Simulation summary

Sn$_{4}$BiTe$_{5}$ (I4/m, No. 87)
functional: r2SCAN+rVV10
remark: elastically unstable
density ρ: 6.87 g/cc

CuUP$_{2}$ (I4/mmm, No. 139)
functional: r2SCAN meta-GGA
density ρ: 8.86 g/cc
experiment: CuUP2 (tetragonal): density = 9.01 g/cm³

NdNiSb2 (P4/nmm)
functional: r2SCAN meta-GGA
density ρ: 7.86 g/cc

SnCu$_{2}$Ni$_{5}$ (I4/mmm, No. 139)
functional: r2SCAN meta-GGA
density ρ: 9.53 g/cc

Ca$_{11}$Ba (P6/mmm, No. 191)
functional: r2SCAN meta-GGA
density ρ: 1.76 g/cc

HgS (P42/mnm)
functional: r2SCAN+rVV10
density ρ: 7.20 g/cc
experiment: HgS (phase not stated): density = 8.1 g/cm³

SnHgAg$_{2}$Te$_{2}$Se$_{2}$ (Fmm2, No. 42)
functional: r2SCAN+rVV10
density ρ: 6.47 g/cc

GaAu$_{2}$Cu$_{5}$ (I4/mmm, No. 139)
functional: r2SCAN meta-GGA
remark: elastically unstable
density ρ: 12.1 g/cc

Au$_{3}$PdLa$_{2}$ (Pmm2, No. 25)
functional: r2SCAN meta-GGA
remark: elastically unstable
density ρ: 11.2 g/cc

Ca$_{2}$Sr$_{10}$Ba (Fmmm, No. 69)
functional: r2SCAN meta-GGA
density ρ: 2.41 g/cc

Nb$_{3}$Ag$_{2}$TeS$_{6}$ (Amm2, No. 38)
functional: r2SCAN meta-GGA
density ρ: 5.70 g/cc

C$_{13}$H$_{14}$N$_{2}$ (P-1, No. 2)
functional: r2SCAN+rVV10
density ρ: 1.26 g/cc

RbNTeO3F4 (P-1)
functional: r2SCAN meta-GGA
density ρ: 3.72 g/cc

Co3Rh4O12 (Im-3)
functional: r2SCAN+U
density ρ: 6.55 g/cc

C10H8Cl4O6Pb (C2/c)
functional: r2SCAN+rVV10
density ρ: 2.40 g/cc

CaN$_{2}$F$_{2}$ (C2/m, No. 12)
functional: r2SCAN+rVV10
remark: elastically unstable
density ρ: 2.12 g/cc

Fe$_{2}$Ge$_{3}$ (P-4c2, No. 116)
functional: r2SCAN meta-GGA
density ρ: 7.82 g/cc

PdTi$_{3}$ (Pm-3n, No. 223)
functional: r2SCAN meta-GGA
density ρ: 6.43 g/cc

V$_{2}$Cr$_{2}$GaSe$_{8}$ (Imm2, No. 44)
functional: r2SCAN meta-GGA
density ρ: 5.41 g/cc

La2NiRu (P21/m)
functional: r2SCAN meta-GGA
density ρ: 7.85 g/cc

NiBaAs$_{2}$ (Cmcm, No. 63)
functional: r2SCAN meta-GGA
density ρ: 6.64 g/cc

CuAu4Sn (Pmmm)
functional: r2SCAN meta-GGA
remark: elastically unstable
density ρ: 15 g/cc

MgBaO$_{2}$ (P4/nmm, No. 129)
functional: r2SCAN meta-GGA
remark: elastically unstable
density ρ: 5.32 g/cc

Co$_{4}$La$_{3}$P$_{4}$ (Immm, No. 71)
functional: r2SCAN meta-GGA
density ρ: 6.85 g/cc